Task: estimate the transition-state theory on ωB97M-V//r2SCAN+rVV10 result for the reaction O-[C3H9Si]* + HfCl4 → O-HfCl3* + [C3H9Si]Cl at a full inhibitor layer of (dimethylamino)trimethylsilane (bound by SiMe3(NMe2) + H* → SiC3H9* + C2H7N; 0.7 per nm²) on methylated amorphous SiO2 (a model of SiOCH), with 2.8 Si-CH3 and 1.4 OH per nm² (1.45 nm² cell, gas at 10 Pa) (remark: not checked against measurements; one patch of a glass that a learned potential made; the slab may have a lower form; with estimated vibrations).
Answer: log10 of the rate constant of the reaction from the adsorbed state in s⁻¹ (250 °C) 1.3